Simulation summary

With HSE06, we obtain for a (11-20)-oriented surface of rhombohedral LaIrAs2 (R-3m) (slab thickness = 4.1 Å) a WF of 3.8 eV.

Calculations on a (100)-oriented surface of tetragonal HfPt2Cu (I4/mmm) (slab thickness = 4.0 Å) with r2SCAN yield a WF of 4.7 eV.

Calculations on a (010)-oriented surface of orthorhombic Ba3Ge4 (Immm) (slab thickness = 12.4 Å) with optB88-vdW yield a WF of 3.4 eV.

Calculations on a (11-20)-oriented surface of rhombohedral La4Zn3Ga (R-3m) (slab thickness = 5.2 Å) with HSE06 yield a WF of 2.8 eV.

With PBEsol, we obtain for a (001)-oriented surface of cubic PdHg (P2_13) (slab thickness = 7.8 Å) a WF of 4.7 eV.

With HSE12s, we obtain for a (110)-oriented surface of tetragonal MgAu2Bi (P4/mmm) (slab thickness = 9.7 Å) a WF of 4.1 eV.

With PBEsol, we obtain for a (11-20)-oriented surface of trigonal InSnSb (P3m1) (slab thickness = 8.6 Å) a WF of 4.3 eV.

With rev-vdW-DF2, we obtain for a (110)-oriented surface of cubic PdAgZn2 (Fm-3m) (slab thickness = 10.8 Å) a WF of 4.8 eV.

Calculations on a (111)-oriented slab of Pd6Zn2B (around 9 Å in thickness, indices relative to the ordered structure's axes, outermost Pd exchanged for Ni) with vdW-DF-cx yield a WF of 4.6 eV.

With r2SCAN, we obtain for a 2D sheet of monoclinic W2O3I4 (C2/m) (thickness 1 layer) a WF of 4.9 eV.

With BEEF-vdW, we obtain for a (010)-oriented surface of orthorhombic ordered Ta0.5Nb0.5Mo (Cmm2) (slab thickness = 6.9 Å) a WF of 4.8 eV.

With BEEF-vdW, we obtain for a (10-10)-oriented surface of hexagonal Sc3CuZn3Si2 (P-62m) (slab thickness = 22.1 Å) a WF of 3.7 eV.

With r2SCAN, we obtain for Sb substituting for Te (site 1 of 3) in a sheet of W2SeTe3 (1 in 18) (remark: doubtful) a WF of 4.8 eV.

Calculations on a (110)-oriented surface of Heusler NbCo2Al (Fm-3m) (slab thickness = 6.3 Å) with r2SCAN (remark: doubtful) yield a WF of 4.4 eV.

With mBEEF, we obtain for a (001)-oriented slab of YIr4Ga6 (around 9 Å in thickness, indices relative to the ordered structure's axes, outermost Ga exchanged for Ge) a WF of 5.2 eV.

Calculations on a (001)-oriented surface of tetragonal YCu4 (I4/mmm) (slab thickness = 8.9 Å) with r2SCAN yield a WF of 3.5 eV.

With TM, we obtain for a (110)-oriented surface of cubic ZrCoNiSn (F-43m) (slab thickness = 11.0 Å) a WF of 4.0 eV.

Calculations on a (101)-oriented surface of tetragonal FeBi2 (I4/mcm) (slab thickness = 10.9 Å) with HSE12 (remark: doubtful) yield a WF of 4.1 eV.

Calculations on a (101)-oriented surface of tetragonal SrNi2Ge2 (I4/mmm) (slab thickness = 11.5 Å) with HISS yield a WF of 4.4 eV.

Calculations on a (001)-oriented slab of TiNiAl2 (around 12 Å in thickness, indices relative to the ordered structure's axes, outermost Al exchanged for Ge) with LDA yield a WF of 4.7 eV.

With r²SCAN+rVV10, we obtain for the (11-20) surface of CrMoCN (P3m1) (7.0 Å film) a WF of 4.2 eV.

With r2SCAN, we obtain for a (101)-oriented surface of tetragonal Nb8Au (I4/mmm) (slab thickness = 9.5 Å) a WF of 3.6 eV.

With r²SCAN+rVV10, we obtain for a (110)-oriented surface of cubic SrCaPtAu (F-43m) (slab thickness = 5.1 Å) (remark: doubtful) a WF of 2.5 eV.

Calculations on a (100)-oriented slab of YAu (film thickness ~11 Å) with HSE06 yield a WF of 3.3 eV.